Ir2LiNaO4 [P2/m] ((010) in-plane biaxial strain of +2.4%, no out-of-plane cell relaxation) was studied in GGA-PBE, where its energy relative to the unstrained structure equals 9.495 meV per atom and its average in-plane stress (tensile positive) equals 5.796 GPa. ZnCdF4 [Cmmm] (uniaxial strain ε = -3% along [100]) was studied in GGA-PBEsol, where its energy relative to the unstrained structure equals 4.589 meV per atom and its uniaxial stress (tension positive) equals -3.281 GPa. Within PET-MAD-S 1.6 (machine-learned potential), Ti2HfN3 [I4/mmm] ((001) plane strained biaxially by +2.25%) is found to have an energy relative to the unstrained structure of 18.25 meV per atom and an average in-plane stress (tensile positive) of 11.84 GPa. Bi2Mg2Eu [P-3m1] ((0001) in-plane biaxial strain of +2.4%, no out-of-plane cell relaxation) was studied in MACE-MPA-0 (machine-learned potential), where its energy relative to the unstrained structure equals 9.503 meV per atom and its average in-plane stress (tensile positive) equals 1.881 GPa. Within GGA-PBE, zinc-blende SiGe (applied [110]–[001] shear of +1.8%) is found to have an energy relative to the unstrained structure of 1.492 meV per atom and a shearing stress (τ) of 1.202 GPa. Zn5S4Se [I-4m2] ((001) in-plane biaxial strain of +2.4%, no out-of-plane cell relaxation) was studied in Stillinger-Weber (force field), where its energy relative to the unstrained structure equals 12.02 meV per atom and its average in-plane stress (tensile positive) equals 3.810 GPa. Within PBE+D3(BJ), Sn3TiS3Se5 [P3m1] ((0001) plane strained biaxially by +1%) is found to have an energy relative to the unstrained structure of 1.856 meV per atom and an average in-plane stress (tensile positive) of 1.284 GPa. In4P3As [Cm] ((010) in-plane biaxial strain of +1%, no out-of-plane cell relaxation) was studied in GFN1-xTB (tight binding), where its energy relative to the unstrained structure equals 2.318 meV per atom and its average in-plane stress (tensile positive) equals 1.370 GPa.